monoclinic hafnium oxide, point defect Ta_Hf, total spin moment of 0 μB in the +1 charge state and 1 μB in the 0 charge state; HSE06 (remark: the host also self-traps holes; such values missed their lab check); emission FWHM at 0 K for hole capture in charge state 0 0.55 eV
4H-silicon carbide, point defect Pt_i, total spin moment of 0 μB in the +2 charge state and 1 μB in the +1 charge state; HSE06 (remark: such values missed their lab check); FWHM at 0 K of the luminescence from electron capture by a centre of charge +2 0.29 eV
β-Si3N4 (space group P63/m), Nb on Si's site, net spin 2 μB at charge -1 and 1 μB at charge -2; DD-r2SCAN (remark: such values missed their lab check); emission FWHM at 0 K for hole capture in charge state -2 0.65 eV